We ran r²SCAN with half a core hole on a hydroxyl's O at interstitial H (charge +1) in amorphous In-Ga-Zn oxide (In:Ga:Zn = 5:1:3) (remark: such values missed their lab check; a learned potential made the glass; some sites aren't minima in HSE06; some sites include a lasting rearrangement of the glass) and found that its O K-edge XAS centroid (528–548 eV, 1 eV broadening, calibrated to the measured ZnO peak, averaged over 25 sites) is 539.95 eV, its min E_centroid across 25 sites for O K-edge XAS (528–548 eV, 1 eV broadening, calibrated on the measured ZnO peak) is 539.35 eV, its centroid energy Ec of the O K-edge X-ray absorption spectrum (integration window 528–548 eV, 1 eV broadening, measured ZnO peak as energy calibrant, largest value for 25 sites) is 540.25 eV, its O K-edge NEXAFS centroid variability between sites (1 SD, n = 25) is 0.24 eV, its O K-edge XAS centroid (528–548 eV, 1 eV broadening, calibrated to the measured ZnO peak), averaged over the 8 sites bonded to 2 In and 1 Zn is 539.82 eV and its 7-site mean of the normalised first moment M1/M0 of the O K-edge XAS for absorbers bonded to 3 In (528–548 eV integration window, 1 eV broadening, calibrated against the measured ZnO peak) is 539.95 eV.
When the O atom (of those within 4 Å) whose 1s level changes most at an O vacancy (charge +2) in amorphous oxide of In and Ga in the atomic ratio 1:5 is calculated with r²SCAN with a full core hole (remark: such values missed their lab check; a learned potential made the glass; some sites aren't minima in HSE06; most sites include a lasting rearrangement of the glass), the 4-site mean of the normalised first moment M1/M0 of the O K-edge XAS for absorbers bonded to 2 Ga (528–548 eV integration window, 1 eV broadening, calibrated against the measured ZnO peak) is 538.47 eV, the 20-site mean of the normalised first moment M1/M0 of the O K-edge XAS for absorbers bonded to 3 Ga (528–548 eV integration window, 1 eV broadening, calibrated against the measured ZnO peak) is 538.67 eV, the O K-edge XAS centroid (528–548 eV, 1 eV broadening, calibrated to the measured ZnO peak), averaged over the 4 sites bonded to 2 In and 2 Ga is 538.47 eV, the O K-edge XAS centroid (528–548 eV, 1 eV broadening, calibrated to the measured ZnO peak), averaged over the 6 sites bonded to 1 In and 2 Ga is 538.65 eV, the O K-edge onset shift relative to the same atom without the defect, averaged over 38 sites is -0.07 eV and the minimum signed shift among 38 sites of the O K-edge NEXAFS onset from that of the same atom in the defect-free cell is -2.02 eV.
We ran r²SCAN with half a core hole on a random O atom in a-InGaZnO (In:Ga:Zn = 2:1:3) (defect-free) (remark: such values missed their lab check; a learned potential made the glass) and found that its O K-edge XAS centroid (528–548 eV, 1 eV broadening, calibrated to the measured ZnO peak, averaged over 56 sites) is 538.70 eV, its min E_centroid across 56 sites for O K-edge XAS (528–548 eV, 1 eV broadening, calibrated on the measured ZnO peak) is 537.93 eV, its centroid energy Ec of the O K-edge X-ray absorption spectrum (integration window 528–548 eV, 1 eV broadening, measured ZnO peak as energy calibrant, largest value for 56 sites) is 539.42 eV, its O K-edge NEXAFS centroid variability between sites (1 SD, n = 56) is 0.32 eV, its O K-edge XAS centroid (528–548 eV, 1 eV broadening, calibrated to the measured ZnO peak), averaged over the 3 sites bonded to 1 Ga and 2 Zn is 538.98 eV and its O K-edge XAS centroid (528–548 eV, 1 eV broadening, calibrated to the measured ZnO peak), averaged over the 3 sites bonded to 1 Ga and 3 Zn is 538.77 eV.